Simulation summary

With PBEsol, we obtain for CuScGeS4 (I-4) a formation energy of -0.81 eV per atom.
With r2SCAN, we obtain for Ta6O (tantalum oxide) (C2/m) (10 GPa) a unit cell dimension a of 4.816 Å, a b of 9.501 Å, a c lattice constant of 4.809 Å, a density ρ of 16.72 g/cm^3, an average distance from each atom to its closest neighbor of 2.146 Å and a minimum first-shell distance around O of 2.037 Å.
Calculations on B19 TiAu martensite (biaxially strained by -1% in the (100) plane) with EAM (force field) (remark: without LO-TO splitting) yield an ω_max(Γ) of 215 1/cm.
Calculations on KHClI (Pm) (8 GPa) with r2SCAN yield a static dielectric constant κ of 8.7.